amorphous phase of In-Ga-Zn-O with 4:2:3 cation stoichiometry, O atom (bonded to 1 In, 1 Ga and 2 Zn; 2.82 Å from the defect) at an O vacancy holding two H (charge +2; as one H on metal and a hydroxyl; the missing O was bonded to 2 In and 2 Ga; nearest metals Ga at 1.8 Å, Ga at 2.2 Å, In at 2.4 Å, In at 2.5 Å and Zn at 3.5 Å); r2SCAN (remark: such values missed their lab check; a learned potential made the glass); quadrupole coupling C_Q of ¹⁷O: -2.04 MHz; field-gradient asymmetry η: 0.29
Ga-Zn-O in the amorphous phase (Ga:Zn at. ratio 2:1), O atom (bonded to 1 Ga and 2 Zn; 3.73 Å from the defect) at an O vacancy holding two H (charge +2; as one H on metal and a hydroxyl; the missing O was bonded to 3 Ga; nearest metals Ga at 1.6 Å, Ga at 2.0 Å, Ga at 2.7 Å, Ga at 3.4 Å and Ga at 3.4 Å); r2SCAN (remark: such values missed their lab check; a learned potential made the glass; includes a lasting rearrangement of the glass); quadrupole coupling C_Q of ¹⁷O: 5.07 MHz; field-gradient asymmetry η: 0.75
gas-phase DEA reaction PdF3 + e⁻ → PdF2⁻ + F; CCSD(T)//ωB97X-D3(BJ) (remark: not checked against measurements); thermochemical threshold energy at 0 K: -1.63 eV
isolated system of two neutral sulfur atoms, state: lowest found, energy reference: free atoms; scalar-relativistic MP2 (remark: not checked against measurements); interaction energy (1 Å apart): 69.72 eV; interaction energy (1.1 Å apart): 42.48 eV; interaction energy (1.2 Å apart): 24.13 eV; interaction energy (1.3 Å apart): 12.28 eV; interaction energy (1.4 Å apart): 4.839 eV; interaction energy (1.5 Å apart): 0.315 eV
amorphous InGaZnO4 with a low mass density of 5.24 g cm⁻³, O atom (bonded to 1 Ga and 2 Zn; 3.84 Å from the defect) at interstitial H (charge -1; as a hydroxyl; nearest metals Zn at 2.5 Å, Ga at 2.5 Å, In at 2.6 Å, In at 2.7 Å and Zn at 3.0 Å); HSE06 on r2SCAN geometries (remark: such values missed their lab check; a learned potential made the glass; metals trap two of the electrons, and in HSE06 such forms are almost never as stable as charge +1; includes a lasting rearrangement of the glass); quadrupole coupling C_Q of ¹⁷O: 5.16 MHz
amorphous SiO2 bearing 1.4 free OH groups per nm², ligand transfer O* + NbF5 → O-NbF4* + F*, which hands F to a top Si atom (originally bonded to 4 O), 1.45 nm² supercell; transition-state theory on RPBE//r2SCAN+rVV10 (remark: not checked against measurements; a lower path may exist; one patch of a glass that a learned potential made; the site is in a strained three-membered ring; the surface is metastable, as it has a lower form); log10 of the rate of crossing the barrier in s⁻¹ (from the gas at 1 Torr, per free site, 150 °C): -18.5; log10 of the rate of crossing the barrier in s⁻¹ (from the gas at 1 Torr, per free site, 250 °C): -15.3; log10 of the rate of crossing the barrier in s⁻¹ (from the gas at 1 Torr, per free site, 350 °C): -13.0
gas-phase dissociation MoCpBr → MoCp + Br; CCSD(T)//ωB97X-D3(BJ) (remark: not checked against measurements); bond dissociation energy at 0 K: 4.79 eV
SiC (silicon carbide) (P63mc, hexagonal), He interstitial at the (6,2) double Shockley stacking fault on the (0001) plane, 4H polytype, Zhdanov notation read towards the Si face, charge state 0; r2SCAN (VASP) (remark: not checked against measurements); segregation energy (on the lowest site in or beside the fault, negative if bound): 0.569 eV